{"compound": "Sr3Zn8", "space_group": "Immm", "method": "r2SCAN", "average Bader volume per Sr atom [Å^3]": 20.4, "average Bader volume per Zn atom [Å^3]": 23.8}